First-principles data

Formula & Space group & System & Method & Result \\
\hline
trigonal tellurium & P3₂21 & +1.2% [0001] uniaxial strain & r2SCAN+rVV10 & strain-induced change in total energy 0.715 meV atom⁻¹; uniaxial stress (tension positive) 0.570 GPa \\
trigonal ordered ZnS₀.₅Se₀.₅ & P3m1 & +4.5% [112̄0] uniaxial strain & MACE-MPA-0 (machine-learned potential) & strain-induced change in total energy 9.775 meV atom⁻¹; uniaxial stress (tension positive) 3.114 GPa \\
rhombohedral Mg₂SnSiO₆ & R3 & +3.6% [0001] uniaxial strain & MACE-MPA-0+D3(BJ) (machine-learned potential) & strain-induced change in total energy 9.620 meV atom⁻¹; uniaxial stress (tension positive) 8.169 GPa \\
tetragonal Au₂Cu₂InSn & I4mm & applied [110]–[001] shear of +1.12% & PET-OMAD-S (machine-learned potential) & strain-induced change in total energy 0.183 meV atom⁻¹; shear stress τ 0.295 GPa \\
ZrI4 & P2/c & +2.4% uniaxial strain along [100] & PET-OMAD-S+D3(BJ) (machine-learned potential) & strain-induced change in total energy 1.542 meV atom⁻¹; uniaxial stress (tension positive) 0.572 GPa \\
tetragonal BaSrHf₂O₆ & P4/mmm & +2.4% [001] uniaxial strain & PET-OMAD-S (machine-learned potential) & strain-induced change in total energy 7.168 meV atom⁻¹; uniaxial stress (tension positive) 6.588 GPa \\
orthorhombic In₂GaAlSb₄ & Fmm2 & (001) plane strained biaxially by +0.75% & GGA-PBE & strain-induced change in total energy 0.609 meV atom⁻¹; ⟨σ_∥⟩ (tension positive) 0.441 GPa \\
trigonal Sn₃S₂Se & P3̄m1 & +1% [112̄0] uniaxial strain, lateral dimensions fixed & GGA-PBEsol & strain-induced change in total energy 0.711 meV atom⁻¹; uniaxial stress (tension positive) 0.979 GPa \\